{"formula": "WAlN2", "sg": "P3m1", "case": "neutral Al vacancy (site 1 of 2), 32-atom cell", "xc": "optB86b-vdW", "DOS within ~0.4 eV of EF [states/eV per atom]": 0.292}
{"formula": "C5GeSi6", "sg": "P-4m2", "case": "C_Si^× center (site 1 of 3), 48-atom supercell", "xc": "r²SCAN", "remark": "doubtful: the cells may differ in a second way, such as a distortion that only some of them made, so their differences needn't come from the stated change", "DOS within ~0.4 eV of EF [states/eV per atom]": 0.086}
{"formula": "skutterudite BaGe12Pt4", "case": "Cu_Pt center, 1 of 8 replaced", "xc": "r²SCAN", "DOS within ~0.4 eV of EF [states/eV per atom]": 0.463}
{"formula": "zirconium iridium platinum silicide (Zr2Ir3PtSi4)", "sg": "C222", "xc": "HSE06", "DOS within ~0.4 eV of EF [states/eV per atom]": 0.273}
{"formula": "Mo2V2S3Se5", "sg": "Pm", "case": "Nb substituting for Mo (next to 4 S and 2 Se), 1 in 4", "xc": "MVS", "remark": "doubtful: the cells may be in different spin or electronic states, so their differences needn't come from the stated change", "DOS within ~0.4 eV of EF [states/eV per atom]": 0.442, "total magnetization of the cell [μ_B]": 3.611}
{"formula": "intermetallic IrCoPt", "sg": "I4mm", "case": "Mn_Ir center, 1 of 18 replaced", "xc": "PBEsol", "DOS within ~0.4 eV of EF [states/eV per atom]": 1.245, "spin polarization near EF [%]": 0.54, "maximum spin magnetic moment on a single atom [μ_B]": 2.994}
{"formula": "Cu2GeTe3", "sg": "Cm", "case": "B_Ge center, 1 of 5 replaced", "xc": "PBEsol", "DOS within ~0.4 eV of EF [states/eV per atom]": 0.262}
{"formula": "intermetallic SrGa6", "sg": "P4/mmm", "case": "Hg_Ga center (3-fold site), 1 of 24 replaced", "xc": "HSE06", "DOS within ~0.4 eV of EF [states/eV per atom]": 0.255}
{"formula": "palladium zinc arsenide (Pd8Zn2As)", "sg": "Immm", "xc": "r²SCAN", "DOS within ~0.4 eV of EF [states/eV per atom]": 0.417}
{"formula": "π-phase Al9FeMg3Si5", "case": "Cu_Al center (3-fold site), 1 of 18 replaced", "xc": "PBEsol", "DOS within ~0.4 eV of EF [states/eV per atom]": 0.248}
{"formula": "TaNbW2S8", "sg": "P-6m2", "case": "neutral W vacancy, 48-atom cell", "xc": "TM", "DOS within ~0.4 eV of EF [states/eV per atom]": 0.493}
{"formula": "yttrium iridium rhodium germanide (Y2IrRh3Ge4)", "sg": "C222", "xc": "HSEsol", "DOS within ~0.4 eV of EF [states/eV per atom]": 0.313}
{"formula": "intermetallic WRuCu2Al6", "sg": "Amm2", "case": "W_Cu^× center (14-fold site), 30-atom supercell", "xc": "PBEsol", "DOS within ~0.4 eV of EF [states/eV per atom]": 0.417}
{"formula": "TaN", "sg": "P-62m", "case": "Pd substituting for Ta (3-fold site), 1 in 18", "xc": "HISS", "DOS within ~0.4 eV of EF [states/eV per atom]": 0.152}
{"formula": "intermetallic VMoPt14", "sg": "P4/mmm", "case": "H_i^× center, 32-atom supercell", "xc": "HSE06", "DOS within ~0.4 eV of EF [states/eV per atom]": 0.632, "spin polarization near EF [%]": 10.39, "total magnetization of the cell [μ_B]": 3.023, "maximum spin magnetic moment on a single atom [μ_B]": 1.889}
{"formula": "titanium selenide (Ti3Se4)", "sg": "P63/m", "case": "Al_Ti center, 1 of 12 replaced", "xc": "r²SCAN", "DOS within ~0.4 eV of EF [states/eV per atom]": 0.620}
{"formula": "hafnium titanium bismuth antimonide (Hf4Ti8Bi3Sb)", "sg": "Cm", "xc": "r²SCAN", "DOS within ~0.4 eV of EF [states/eV per atom]": 0.743, "HfTi2Sb–HfTi2Bi mixing energy (Cmcm endmembers as reference) [meV atom⁻¹]": 1.913}
{"formula": "T′-phase CuLa2O4", "case": "K_La center, 1 of 10 replaced", "xc": "BEEF-vdW", "DOS within ~0.4 eV of EF [states/eV per atom]": 0.759}
{"formula": "YRhPtSi2", "sg": "P4/nmm", "xc": "PBEsol", "DOS within ~0.4 eV of EF [states/eV per atom]": 0.367}
{"formula": "La2AuGa7", "sg": "P-4m2", "xc": "r²SCAN+SOC", "DOS within ~0.4 eV of EF [states/eV per atom]": 0.270}
{"formula": "nickel aluminum oxide (NiAl2O4)", "sg": "I41/amd", "case": "Ta_Al center, 1 of 8 replaced", "xc": "PBEsol", "DOS within ~0.4 eV of EF [states/eV per atom]": 0.393, "spin polarization near EF [%]": -99.57, "total magnetization of the cell [μ_B]": 6, "maximum spin magnetic moment on a single atom [μ_B]": 1.385}
{"formula": "Fe3Pd4Ni2", "sg": "C2/m", "xc": "optB88-vdW", "DOS within ~0.4 eV of EF [states/eV per atom]": 0.895, "spin polarization near EF [%]": -63.52, "maximum spin magnetic moment on a single atom [μ_B]": 3.161}
{"formula": "scandium zirconium selenide (Sc6ZrSe8)", "sg": "I4/mmm", "case": "V_Se^× center (5-fold site), 30-atom supercell", "xc": "HSE06", "DOS within ~0.4 eV of EF [states/eV per atom]": 0.385}
{"formula": "CN3Ti8", "sg": "P-4m2", "xc": "mBEEF", "DOS within ~0.4 eV of EF [states/eV per atom]": 0.498}
{"formula": "Ge7Si2Sn3", "sg": "C2", "case": "V_Ge^× center (site 3 of 6), 36-atom supercell", "xc": "TM", "DOS within ~0.4 eV of EF [states/eV per atom]": 0.192}
{"formula": "intermetallic HfPd3", "sg": "Pm-3m", "case": "Ti_Hf center, 1 of 8 replaced", "xc": "rMS-RPBEl", "remark": "doubtful: the average over energy may be far from the value at the Fermi level itself, and can even change the other way", "DOS within ~0.4 eV of EF [states/eV per atom]": 0.327}
{"formula": "intermetallic Pd9Al2Bi", "sg": "P4/mmm", "xc": "r²SCAN+D3(BJ)-ATM+SOC", "DOS within ~0.4 eV of EF [states/eV per atom]": 0.548}
{"formula": "Hf2Pt2Se5Te3", "sg": "Pm", "xc": "MS1", "DOS within ~0.4 eV of EF [states/eV per atom]": 0.201}
{"formula": "Chevrel-phase Mo6S8Y", "xc": "HSE06", "DOS within ~0.4 eV of EF [states/eV per atom]": 0.304}
{"formula": "intermetallic InBi", "sg": "P4/nmm", "xc": "r²SCAN", "remark": "doubtful: it relaxed to a cell whose proportions differ from the given one's by over 8%", "DOS within ~0.4 eV of EF [states/eV per atom]": 0.317}
{"formula": "Au3Cd2Cu10La6Sn9", "sg": "C2", "case": "two dopants in close proximity", "xc": "PBEsol", "DOS within ~0.4 eV of EF [states/eV per atom]": 0.440}
{"formula": "palladium silicide (Pd2Si)", "sg": "P31m", "xc": "MS1", "DOS within ~0.4 eV of EF [states/eV per atom]": 0.195}